First-principles data

Compound & Symmetry & Theory & Density of states at the Fermi energy [per eV per atom] \\
\hline
Sr8NiCu2 & No. 12 & r2SCAN+rVV10 & 0.60 \\
D022-TiGa3 & - & DFT (r2SCAN) & 0.33 \\
Y4RhAl12 & No. 229 & DFT (r2SCAN) & 0.27 \\
Sr2NiIr3Ga4 & P-4m2 & DFT (r2SCAN) & 0.38 \\
Ti5VGa2 & P-4m2 & DFT (r2SCAN) & 1.00 \\
Mg2Ni3Ir & P63/mmc & DFT (r2SCAN) & 0.47 \\
Tl2Pu2Br7 & Cmmm & r2SCAN+U & 0.77 \\
VRhIr4 & No. 65 & DFT (r2SCAN) & 0.65 \\